| crystal | symmetry | method | result |
|---|---|---|---|
| BaAs3 | C2/m | r²SCAN | V/N 28 Å³ per atom |
| AgLaF4 | P4/mmm | r²SCAN | K_0 74 GPa |
| Ga3Hf3C | Fd-3m | r²SCAN | shear modulus 72 GPa; modulus of elasticity in tension 185 GPa |
| zincblende gallium(III) arsenide | F-43m | strained cells' levels (r2SCAN, without spin-orbit coupling) | deformation potential constant E_1 for electrons 9.2 eV |